r²SCAN predicts that the (11-23) surface of VB3 (R-3m) has a vacuum work function of 5.0 eV.
r²SCAN gives the (321) surface plane of A15 IrMo₃ a vacuum work function of 4.3 eV.
r²SCAN gives the (100) surface plane of SnCdP₈ (P1̄, triclinic) a vacuum work function of 5.1 eV.
r²SCAN gives the (103) surface plane of Lu₃As₂Se (Immm, orthorhombic) a vacuum work function of 3.0 eV.